Computed values

clean (110) surface of molybdenum in comparison with amorphous SiO₂ bearing 4.1 OH per square nanometer, initial uptake of tricarbonyl(cycloheptatriene)molybdenum after the inhibitor acetylacetone (enol) (100 Pa; a full layer wherever it stays), p_precursor = 10 Pa by transition-state theory on rev-vdW-DF2//r2SCAN+rVV10 (no better than guessing on published processes) (remark: this method missed its lab check on sticking probabilities; first steps on ideal surfaces, not a film's selectivity; one patch of a glass that a learned potential made; the limits are for a further step that takes 1 s or no time; the slab has a lower form; this approach missed its lab check on selectivity; uptake on Mo(110) may be too high; uptake on SiO2 may be too low) -> lower limit of log_10[R_uptake(Mo(110))/R_uptake(SiO₂)] at 150 °C -21.8, lower limit of log_10[R_uptake(Mo(110))/R_uptake(SiO₂)] at 250 °C -18.2, lower limit of log_10[R_uptake(Mo(110))/R_uptake(SiO₂)] at 350 °C -15.8, upper limit of log10 of the uptake rate on Mo(110) over that on SiO₂ at 150 °C -20.1, upper limit of log10 of the uptake rate on Mo(110) over that on SiO₂ at 250 °C -14.4, upper limit of log10 of the uptake rate on Mo(110) over that on SiO₂ at 350 °C -10.5